DFT results

An ultrathin sheet of CdSn₅O₆ (Pmm2, #25) (1L nanosheet) was studied in r²SCAN (remark: doubtful), where its valence band maximum below the vacuum level equals 5.01 eV.
Within PBE, HfTiV2O8 (C222) is found to have a total magnetic moment per atom of 0.17 μB per atom.
Within PBEsol, rocksalt ZrN is found to have an isotropic Poisson ratio (VRH) of 0.250, a polycrystalline P-wave velocity of 8.107 km/s, an isotropic aggregate VS of 4.680 km/s and a Debye temperature ΘD from the average sound velocity of 679.3 K. Experimentally, it has a Poisson's ratio of 0.25 and a Debye temperature of 515 K (calorimetric).
Ge₂BiSbTe₄Se (Cm, #8) was studied in PBE+rVV10L (remark: doubtful: it includes the strain energy of another functional's geometry), where its mixing enthalpy with respect to Cm Ge₂BiSbTe₅ and Cm Ge₂BiSbSe₅ equals 0.781 meV/atom.
Within r²SCAN, D023 ZrAl₃ (100) (10.0-Å-thick slab) (remark: doubtful: it includes the strain energy of another functional's geometry) is found to have a surface energy of 1.81 J m-2.
A neutral Si vacancy in Ge3Si3N8 (R3) (28-atom cell) was studied in PBE, where its total spin moment ms of the cell equals 4.001 μB and its highest spin moment of any atom equals 0.492 μB.
ordered AlAs₀.₂₅P₀.₇₅ (P4̄3m, #215) was studied in HSEsol, where its calculated energy band gap equals 1.90 eV.
Within rev-vdW-DF2, Pt₂S₂SeTe (P3m1, #156) is found to have an a of 3.773 Å and a c of 9.730 Å.